Computed values

| Compound | Space group | System | Theory | Remark | WF [eV] |
|---|---|---|---|---|---|
| Nb2Ru | - | (001) film, about 10 Å thick, with Ta for the outermost Nb | r²SCAN | - | 4.24 |
| MgMnRhPt | - | (110) film, about 9 Å thick | HISS | - | 4.21 |
| GaIn₂N₃ | P3̄m1 | (101̄0) slab, 11.0-Å-thick slab | vdW-DF | - | 4.90 |
| Mn₄Nb₅Ru | P4/mmm | (1 1 0) slab, 4.3-Å-thick slab | HSE06 | doubtful | 4.21 |
| Pd7Cu4In | P-1 | (001) surface, 19.8 Å film | HSE06 | - | 4.78 |
| CrV₁₁ | Cmmm | (0 1 0) slab, 12.5-Å-thick slab | r2SCAN+rVV10 | - | 4.98 |
| SrIrCoB2 | I-4m2 | (100) surface, 5.6 Å film | r²SCAN | - | 3.99 |
| AlPd₄ | P2₁3 | (0 0 1) slab, 6.6-Å-thick slab | MS-B86bl | - | 4.51 |
| Fe2Ga2S5 | - | In substituting for Fe in a sheet, 1 in 8 | GGA-PBEsol | not the ground state; doubtful | 4.09 |
| AsLaNZn | R3m | (112̄0) slab, 5.9-Å-thick slab | r²SCAN | - | 3.94 |
| Ta2Mo | P4/nmm | (100) surface, 8.0 Å film | LDA | - | 3.50 |
| CdSn₄Te₅ | I4/mmm | (0 0 1) slab, 15.5-Å-thick slab | BEEF-vdW | doubtful | 4.57 |
| AlHf₄Ni | P4/mcc | (1 0 1) slab, 4.1-Å-thick slab | r²SCAN | - | 3.76 |
| As₂O₈SiSr | - | (100)-oriented film, thickness: approx. 12 Å, indexing: ordered cell | r²SCAN | - | 7.53 |
| HgMnTe₂ | R3̄m | (112̄0) slab, 5.7-Å-thick slab | r²SCAN | - | 4.93 |
| ScZrSnC | P-6m2 | (11-20) surface, 5.0 Å film | GGA-PBEsol | - | 3.34 |